{"compound": "m-HfO₂", "system": "Fe interstitial defect (Feᵢ), charge -1, spin 1/2, about C1 symmetry", "method": "r2SCAN on HSE06 geometries", "total iron spin population [electrons]": 1.42, "total hafnium spin population [electrons]": -0.34, "total oxygen spin population [electrons]": -0.08}